First-principles data

barium zirconium chloride BaZrCl$_6$ [#148] by r2SCAN+rVV10 => net moment 0.00 μB per atom
lutetium hafnium tantalum oxide LuHf$_2$TaO$_8$ [#121] by DFT-r2SCAN => net moment 0.00 μB per atom
sodium manganese indium sulfide NaMn$_2$InS$_4$ [#164] by DFT-r2SCAN => net moment 0.00 μB per atom
strontium magnesium oxide SrMgO$_2$ [#129] by DFT-HSE06 => net moment 0.00 μB per atom
sodium scandium indium bromide Na$_2$ScInBr$_6$ [#36] by r2SCAN+rVV10 => net moment 0.00 μB per atom
manganese chromium rhodium oxide MnCrRh$_2$O$_6$ [#1] by r2SCAN+U => net moment 0.00 μB per atom
Sc2Be2P [R-3m] by DFT-r2SCAN => net moment 0.00 μB per atom
L12 Mn3Rh [Pm-3m] by DFT-r2SCAN => net moment 0.97 μB per atom
neptunium telluride Np$_3$Te$_4$ [#220] by r2SCAN+rVV10 => net moment 1.86 μB per atom
barium chromium oxide BaCrO$_3$ [#127] by r2SCAN+U => net moment 0.00 μB per atom
copper cobalt oxide Cu$_3$CoO$_6$ [#146] by r2SCAN+U => net moment 0.20 μB per atom
cesium gadolinium beryllium telluride CsGdBeTe$_3$ [#63] by r2SCAN+rVV10 => net moment 0.00 μB per atom
CaIBr [#11] by DFT-PBE => net moment 0.00 μB per atom
CeScO3 [Pnma] by r2SCAN+U => net moment 0.00 μB per atom
lutetium indium oxide Lu$_3$InO [#221] by DFT-PBE => net moment 0.00 μB per atom
calcium nickel manganese oxide CaNi$_3$Mn$_4$O$_8$ [#166] by DFT-r2SCAN => net moment 0.25 μB per atom
scandium cobalt silicide ScCoSi [#62] by DFT-PBE => net moment 0.00 μB per atom
LaAsOS2 [P21/c] by DFT-PBE => net moment 0.00 μB per atom
thallium titanium fluoride TlTi$_2$F$_7$ [#65] by DFT-r2SCAN => net moment 0.00 μB per atom
Rb5Nb4VO15 [Pm] by r2SCAN+rVV10 => net moment 0.00 μB per atom
potassium scandium chromium oxide K$_2$ScCrO$_4$ [#10] by r2SCAN+U => net moment 0.00 μB per atom
Ra$_2$TiPoO$_6$ [#99] by r2SCANh => net moment 0.00 μB per atom
strontium bismuth iron oxide Sr$_2$BiFeO$_6$ [#14] by DFT-r2SCAN => net moment 0.00 μB per atom
mercury tin fluoride HgSnF$_6$ [#148] by optB86b-vdW => net moment 0.00 μB per atom
Na$_2$Al$_2$O(BO$_3$)$_2$ [#149] by r2SCAN+U => net moment 0.00 μB per atom
rubidium mercury fluoride RbHgF$_3$ [#123] by DFT-HSE06 => net moment 0.00 μB per atom
LuO(OH) [#186] by r2SCAN+D4 => net moment 0.00 μB per atom
potassium nickel fluoride K$_2$Ni$_2$F$_9$ [#164] by r2SCAN+U => net moment 0.08 μB per atom
scandium chromium oxide ScCrO$_3$ [#148] by r2SCAN+U => net moment 0.00 μB per atom
BaSrH2Cl2 [P4/nmm] by DFT-HSE06 => net moment 0.00 μB per atom
ordered TiSb$_{0.5}$P$_{0.5}$ [#194] by DFT-r2SCAN => net moment 0.00 μB per atom
EuYClF$_4$ [#129] by DFT-r2SCAN (remark: the magnetic order is undecided) => net moment 1.00 μB per atom